First-principles data

Task: estimate the transition-state theory on rev-vdW-DF2//r²SCAN+rVV10 result for MoOF4 adsorbed on a full inhibitor layer of (dimethylamino)trimethylsilane (bound by SiMe3(NMe2) + H* → SiC3H9* + C2H7N; 2.8 per nm²), less one molecule per cell, on non-crystalline SiO2 with 4.1 surface OH groups per square nanometer (simulation cell cross-section 1.45 nm²) (remark: not checked against measurements; one patch of a glass that a learned potential made; the slab has a lower form; with estimated vibrations).
Answer: Arrhenius parameter Ea of molecular desorption at 400 °C 0.60 eV, base-10 logarithm of the rate constant for desorption of the intact molecule in s⁻¹ at 250 °C 11.3 and base-10 logarithm of the rate constant for desorption of the intact molecule in s⁻¹ at 400 °C 12.6

Q: What does transition-state theory on rev-vdW-DF2//r²SCAN+rVV10 give for MoF6 adsorbed on amorphous HfO2 with 6.7 OH per nm² (1.19 nm² cell) (remark: not checked against measurements; includes a rearrangement of the surface; one patch of a glass that a learned potential made)?
A: The Arrhenius parameter Ea of molecular desorption at 250 °C is 1.96 eV, the base-10 logarithm of the rate constant for desorption of the intact molecule in s⁻¹ at 150 °C is -5.9, the base-10 logarithm of the rate constant for desorption of the intact molecule in s⁻¹ at 250 °C is -1.4, the base-10 logarithm of the rate constant for desorption of the intact molecule in s⁻¹ at 350 °C is 1.6 and the base-10 logarithm of the rate constant for desorption of the intact molecule in s⁻¹ at 450 °C is 3.8.